HfPd8 (I4/mmm), +2% uniaxial strain along [001]; WC; average DOS within approximately ±0.2 eV of the Fermi level 0.967 states/eV per atom
ordered TiSi0.5Ge0.5 (Pmmm), +4.5% shear strain between [001] and [100]; DFT (PBEsol); average DOS within approximately ±0.2 eV of the Fermi level 0.604 states/eV per atom; ⟨vF⟩ 3.621 10⁵ m/s; E_strained − E_unstrained 6.013 meV per atom; shear stress τ 2.875 GPa
CoSnAl2 (Cmcm); HSE06 hybrid DFT; average DOS within approximately ±0.2 eV of the Fermi level 0.276 states/eV per atom; VRH shear modulus G 62.71 GPa; E_VRH 160.1 GPa; Poisson's ratio (Hill) 0.276; longitudinal sound speed in the polycrystalline material 5.760 km s⁻¹; polycrystalline shear wave velocity 3.204 km s⁻¹
Ta2MoS2Se4 (P3m1); r²SCAN+D3(BJ); average DOS within approximately ±0.2 eV of the Fermi level 0.510 states/eV per atom
Ca (I4/mmm); PBEsol+D3 (remark: doubtful); average DOS within approximately ±0.2 eV of the Fermi level 1.697 states/eV per atom; ⟨vF⟩ 2.956 10⁵ m/s
Rb2AgF5 (P4/mmm), -1.5% uniaxial strain along [100]; DFT-LDA; average DOS within approximately ±0.2 eV of the Fermi level 0.540 states/eV per atom; E_strained − E_unstrained 0.398 meV per atom; uniaxial stress (tension positive) -0.775 GPa
Hg4SrAs2 (R-3m), -2.4% uniaxial strain along [11-20], other dimensions held; r2SCAN meta-GGA; average DOS within approximately ±0.2 eV of the Fermi level 0.285 states/eV per atom; uniaxial stress (tension positive) -1.633 GPa
Y5AgIn4 (P4/mmm); r2SCAN meta-GGA; average DOS within approximately ±0.2 eV of the Fermi level 0.607 states/eV per atom
ordered Mg0.5Zn0.5PbTe2 (P3m1), on the lattice of MgHg2ZnTe4; DFT-LDA; average DOS within approximately ±0.2 eV of the Fermi level 0.066 states/eV per atom
Cd3In (Pm-3m), +0.8% biaxial strain in the (001) plane; r²SCAN-L; average DOS within approximately ±0.2 eV of the Fermi level 0.362 states/eV per atom; ⟨vF⟩ 13.69 10⁵ m/s; average in-plane normal stress (+ tensile, − compressive) 0.530 GPa
ScRuC2 (P4/nmm); r2SCAN meta-GGA; average DOS within approximately ±0.2 eV of the Fermi level 0.530 states/eV per atom; VRH shear modulus G 58.00 GPa; E_VRH 159.2 GPa; single-crystal elastic constant C11 274.6 GPa; single-crystal elastic constant C12 165.3 GPa; single-crystal elastic constant C13 158.2 GPa
D022 NbAl3; LAK; average DOS within approximately ±0.2 eV of the Fermi level 0.138 states/eV per atom
RuNi5 (Amm2), +2.4% biaxial strain in the (010) plane; HSE06 hybrid DFT (remark: doubtful: the cells may be in different spin or electronic states, so their differences needn't come from the stated change); average DOS within approximately ±0.2 eV of the Fermi level 0.401 states/eV per atom; spin polarization near EF -36.33 %; maximum local spin moment 1.236 μB
RhNiAgIn3 (Amm2), -1% biaxial strain in the (001) plane; r2SCAN meta-GGA; average DOS within approximately ±0.2 eV of the Fermi level 0.401 states/eV per atom; average in-plane normal stress (+ tensile, − compressive) -2.038 GPa
Zr8Pt (I4/mmm), on the lattice of Ta8Pt; SCAN+rVV10; average DOS within approximately ±0.2 eV of the Fermi level 1.242 states/eV per atom
A15 Ti3Ir, +0.75% uniaxial strain along [110]; HSE06 hybrid DFT (remark: doubtful: the cells may differ in a second way, such as a distortion that only some of them made, so their differences needn't come from the stated change); average DOS within approximately ±0.2 eV of the Fermi level 0.691 states/eV per atom
TaNbNi (P4/nmm); DFT-LDA; average DOS within approximately ±0.2 eV of the Fermi level 0.882 states/eV per atom
RuCoNi2 (Imm2); r2SCAN meta-GGA; average DOS within approximately ±0.2 eV of the Fermi level 0.894 states/eV per atom; ⟨vF⟩ 3.013 10⁵ m/s; spin polarization near EF -52.99 %; maximum local spin moment 1.873 μB
NbIr2 (P6/mmm); OFR2; average DOS within approximately ±0.2 eV of the Fermi level 1.104 states/eV per atom; ⟨vF⟩ 4.706 10⁵ m/s
YCoGa5 (P4/mmm), on the lattice of UCoGa5; r2SCAN meta-GGA; average DOS within approximately ±0.2 eV of the Fermi level 0.246 states/eV per atom
L12 Fe3Ga (Pm-3m), +0.75% uniaxial strain along [111]; WC; average DOS within approximately ±0.2 eV of the Fermi level 0.485 states/eV per atom; ⟨vF⟩ 2.785 10⁵ m/s; spin polarization near EF -26.25 %; maximum local spin moment 2.344 μB [experiment: unstrained Fe3Ga (Fm-3m): ordered moment = 2.18 μB (for Fe, 298 K, site D)]
PuMn2 (Fd-3m); optB86b-vdW; average DOS within approximately ±0.2 eV of the Fermi level 2.834 states/eV per atom
LiMgLa2Co2Si4 (C222); DFT (PBEsol) (remark: doubtful); average DOS within approximately ±0.2 eV of the Fermi level 0.730 states/eV per atom; spin polarization near EF -18.46 %
Ga2AlN2Sb (Imm2), on the lattice of Ga2AlN2As; LAK; average DOS within approximately ±0.2 eV of the Fermi level 0.193 states/eV per atom
NbO2 (Fm-3m); r²SCAN+SOC; average DOS within approximately ±0.2 eV of the Fermi level 1.188 states/eV per atom; ⟨vF⟩ 1.769 10⁵ m/s; ΔE (vs. I41/a phase) 251.6 meV per atom
TiMnCo2 (P4/mmm); MS0 (remark: doubtful); average DOS within approximately ±0.2 eV of the Fermi level 0.261 states/eV per atom; ⟨vF⟩ 4.658 10⁵ m/s; spin polarization near EF 41.88 %; maximum local spin moment 3.276 μB
Mn2Pd3Ni3 (Pmmm); GAM; average DOS within approximately ±0.2 eV of the Fermi level 0.970 states/eV per atom; spin polarization near EF -67.77 %; maximum local spin moment 4.011 μB
YCd2Al2 (I4/mmm); r²SCAN+SOC; average DOS within approximately ±0.2 eV of the Fermi level 0.220 states/eV per atom
BaNbS3 (Pm-3m), +1.5% biaxial strain in the (001) plane; r2SCAN meta-GGA; average DOS within approximately ±0.2 eV of the Fermi level 0.288 states/eV per atom; E_strained − E_unstrained 5.103 meV per atom; average in-plane normal stress (+ tensile, − compressive) 2.396 GPa
ε-Ti2N, +3% shear strain between [110] and [001]; DFT-LDA; average DOS within approximately ±0.2 eV of the Fermi level 0.472 states/eV per atom; E_strained − E_unstrained 5.084 meV per atom; shear stress τ 4.609 GPa
MgY2 (I4/mmm), +2.25% biaxial strain in the (100) plane, other dimensions held; r2SCAN meta-GGA; average DOS within approximately ±0.2 eV of the Fermi level 1.355 states/eV per atom; ⟨vF⟩ 2.209 10⁵ m/s; E_strained − E_unstrained 8.359 meV per atom; average in-plane normal stress (+ tensile, − compressive) 1.884 GPa
YCuZnIn2 (I4mm), on the lattice of YCuZnAl2; OFR2; average DOS within approximately ±0.2 eV of the Fermi level 0.357 states/eV per atom